Computed values

Crystal  Symmetry  System  Theory  Remark  ¹⁷O principal hyperfine coupling constant (smallest in magnitude) [MHz]  ¹⁷O A-tensor eigenvalue of intermediate magnitude [MHz]  ¹⁷O A-tensor eigenvalue of largest magnitude [MHz]  Core correction A1c to the ¹⁷O Fermi-contact hyperfine coupling [MHz]
tetragonal SrTiO3  I4/mcm  Cd on Ti's site, charge -1, spin 1/2, about C1 symmetry, nucleus: O with 2 Ti at 2.02 to 2.09 Å, 1 O at 2.24 Å and 2 Sr at 2.64 to 2.80 Å, with the most spin  HSE06  this charge is never the stable one; some of the distortion may be the host's own  20.4  21.3  -215  68.6
ferroelectric orthorhombic hafnia  -  carbon–vacancy complex (C_O–V_O), charge +3, spin 1/2, on the O site with 3 Hf at a mean 2.10 Å and the O site with 4 Hf at a mean 2.18 Å, about C1 symmetry, nucleus: O with 3 Hf at 2.03 to 2.14 Å, 2.66 Å from the atom with the most spin  HSE06  the electron may be partly the host's own  -10.7  -10.9  -26.8  3.94
cubic magnesium oxide  Fm-3m  boron–scandium complex (B_Mg–Sc_Mg), charge -1, spin 1/2, about Cs symmetry, nucleus: O with 5 Mg at 1.96 to 2.06 Å, 2.73 Å from the atom with the most spin, mean of 2 alike  HSE06  -  -34.1  -34.1  -47.8  2.99
HfZrO4  Pc  Al on Hf's site next to Al on Zr's site, polar orthorhombic phase, Hf and Zr in alternate (001) planes, charge -1, spin 1/2, about C1 symmetry, nucleus: O with 1 Al at 1.95 Å, 1 Hf at 2.04 Å and 1 Zr at 2.17 Å, 2.46 Å from the atom with the most spin  HSE06  this charge is never the stable one  -2.60  -2.98  -52.7  13.9
alpha-quartz silica  -  magnesium–sulfur complex (Mg_Si–S_O), charge -1, spin 1/2, about C1 symmetry, nucleus: O with 1 Si at 1.57 Å and 1 Mg at 1.89 Å, 2.67 Å from the atom with the most spin  HSE06  -  -29.5  -29.7  -86.4  15.3
monoclinic zirconium dioxide  P21/c  gallium–scandium complex (Ga_Zr–Sc_Zr), charge -1, spin 1/2, about C1 symmetry, nucleus: O with 1 Ga at 1.92 Å and 2 Zr at 2.03 to 2.15 Å, 2.73 Å from the atom with the most spin  HSE06  this charge is never the stable one  -0.03  -0.23  -10.6  2.56
zircon-type hafnium silicate  -  fluorine–yttrium complex (F_O–Y_Hf), charge -1, spin 1/2, about Cs symmetry, nucleus: O with 1 Si at 1.64 Å and 2 Hf at 2.08 to 2.28 Å, 1.64 Å from the atom with the most spin, mean of 2 alike  HSE06  this charge is never the stable one  -48.8  -49.2  -74.7  5.88
rutile tin dioxide  P42/mnm  calcium at the tin position, charge -1, spin 1/2, about Cs symmetry, nucleus: O with 3 Sn at 2.07 to 2.10 Å, 2.84 Å from the atom with the most spin, mean of 2 alike  HSE06  -  1.48  1.74  -10.9  3.19
alpha-aluminum oxide  -  silicon–silicon complex (Si_Al–Si_Al), charge +1, spin 1/2, about C1 symmetry, nucleus: O with 1 Si at 1.73 Å and 3 Al at 1.89 to 2.10 Å, 1.73 Å from the atom with the most spin  HSE06  this charge is never the stable one  -104  -105  -132  5.28
alpha-quartz GeO2  P3121  F on O's site next to Si on Ge's site, charge 0, spin 1/2, about C1 symmetry, nucleus: O with 2 Ge at 1.73 to 1.78 Å, 1.78 Å from the atom with the most spin  HSE06  this charge is never the stable one  -75.0  -75.9  -120  10.5
bixbyite yttria  -  calcium–hafnium complex (Ca_Y–Hf_Y), charge -1, spin 1/2, on the Y site with 6 O at a mean 2.28 Å and the Y site with 6 O at a mean 2.28 Å, about C1 symmetry, nucleus: O with 4 Y at 2.21 to 2.28 Å, 4.16 Å from the atom with the most spin  HSE06  -  -10.9  -11.3  -20.8  1.99
beta-gallium(III) oxide  -  rhenium at the gallium position, charge +3, spin 1/2, on the Ga site with 6 O at a mean 2.00 Å, about Cs symmetry, nucleus: O with 1 Re at 1.89 Å and 2 Ga at 1.96 Å, 1.89 Å from the atom with the most spin  HSE06  -  -0.96  1.14  7.38  -3.06
bixbyite indium(III) oxide  Ia-3  titanium–zinc complex (Ti_In–Zn_In), charge +1, spin 1/2, on the In site with 6 O at a mean 2.19 Å and the In site with 6 O at a mean 2.19 Å, about C1 symmetry, nucleus: O with 4 In at 2.15 to 2.29 Å, 2.66 Å from the atom with the most spin  HSE06  a lower, rearranged state exists  2.65  3.07  -44.0  13.4
hexagonal lanthana  P-3m1  yttrium–yttrium complex (Y_La–Y_La), charge -1, spin 1/2, about C1 symmetry, nucleus: O with 1 Y at 2.27 Å and 3 La at 2.33 to 2.46 Å, 4.62 Å from the atom with the most spin  HSE06  the defect's images may have set the spin's place  0.79  0.83  -9.10  2.30